## Cu2La3Ni7 (C2/m), (100) surface plane, slab thickness = 8.2 Å
HSE06 results
remark: doubtful: it includes the strain energy of another functional's geometry
surface energy γ: 1.27 J/m²

## HfGeN2O (Cc), (010) surface, 12.3 Å film
r2SCAN results
surface energy γ: 1.55 J/m²

## Ba2Pt6GeAs (R-3m), (11-20) surface, 6.7 Å film
HSEsol results
remark: doubtful: it includes the strain energy of another functional's geometry
surface energy γ: 0.98 J/m²

## Sc6TeO12 (R-3), (11-20) surface, 9.2 Å film
MACE-MPA-0+D3(BJ) (machine-learned potential) results
surface energy γ: 1.55 J/m²

## H2SSeY2 (P-3m1), (11-20) surface plane, slab thickness = 3.8 Å
WC results
remark: doubtful: it includes the strain energy of another functional's geometry
surface energy γ: 0.88 J/m²

## YSc2CuAl3Ge2 (Amm2), (010) surface, 11.8 Å film
PBEsol results
surface energy γ: 1.33 J/m²

## O4SnZr (I-4m2), (100) surface plane, slab thickness = 5.9 Å
PET-MAD-S 1.6+D3(BJ) (machine-learned potential) results
surface energy γ: 1.23 J/m²

## CuPY (I41md), (110) surface plane, slab thickness = 6.9 Å
r2SCAN results
surface energy γ: 1.43 J/m²

## Ti2Ni (I4/mmm), (100) surface, 13.4 Å film
LDA results
remark: doubtful: it includes the strain energy of another functional's geometry
surface energy γ: 2.68 J/m²

## C6Hf2Ta3V (C2/m), (100) surface plane, slab thickness = 9.4 Å
HSE12s results
remark: doubtful: it includes the strain energy of another functional's geometry
surface energy γ: 3.83 J/m²

## B2Fe2Gd (I4/mmm), (101) surface plane, slab thickness = 6.7 Å
HSEsol results
remark: doubtful: it includes the strain energy of another functional's geometry
surface energy γ: 1.65 J/m²

## strontium selenate (P21/c), (001) surface plane, slab thickness = 6.9 Å
mBEEF results
remark: doubtful: it includes the strain energy of another functional's geometry
surface energy γ: 0.37 J/m²

## BaGa2Al4 (Cmmm), (110) surface, 8.6 Å film
r²SCAN+D3(BJ) results
remark: doubtful: it includes the strain energy of another functional's geometry
surface energy γ: 0.83 J/m²

## In3N5Sc2 (R3m), (11-20) surface plane, slab thickness = 3.5 Å
r²SCAN+D3(BJ)-ATM+SOC results
remark: doubtful: it includes the strain energy of another functional's geometry
surface energy γ: 1.55 J/m²

## BiNY2 (P4/nmm), (100) surface plane, slab thickness = 9.0 Å
HSE06 results
remark: doubtful: it includes the strain energy of another functional's geometry
surface energy γ: 1.05 J/m²

## TaIrGe (F-43m), (110) surface, 6.3 Å film
SG4 results
remark: doubtful: it includes the strain energy of another functional's geometry
surface energy γ: 2.68 J/m²

## AgMgSr (Pnma), (001) surface plane, slab thickness = 8.8 Å
r2SCAN results
surface energy γ: 0.67 J/m²

## AlZn3Zr4 (P4/mmm), (110) surface plane, slab thickness = 8.6 Å
r2SCAN results
surface energy γ: 1.71 J/m²

## Ga2La5 (C2/c), (001) surface plane, slab thickness = 8.7 Å
PET-OMat-S (machine-learned potential) results
surface energy γ: 0.61 J/m²

## Cu2NiSr (R3m), (11-20) surface plane, slab thickness = 8.2 Å
HSE06 results
remark: doubtful: it includes the strain energy of another functional's geometry
surface energy γ: 0.96 J/m²

## C2HfNTi2 (I4mm), (110) surface plane, slab thickness = 4.4 Å
optB88-vdW results
remark: doubtful: it includes the strain energy of another functional's geometry
surface energy γ: 1.87 J/m²

## LuRe2 (P63/mmc), (10-10) surface, 9.2 Å film
HSEsol results
remark: doubtful: it includes the strain energy of another functional's geometry
surface energy γ: 2.57 J/m²

## AuCu3-type Pb3U (Pm-3m), (111) surface plane, slab thickness = 10.9 Å
LDA (VWN) results
remark: not the ground state; doubtful: it includes the strain energy of another functional's geometry
surface energy γ: 0.73 J/m²

## Cs2K2HgSb2 (R-3m), (11-20) surface, 15.2 Å film
HSE06 results
surface energy γ: 0.20 J/m²